At the PBE+D3(BJ) level, W4S5Se3 [Cm] (+0.5% uniaxial strain along [001]) shows a theoretical Eg of 0.9 eV.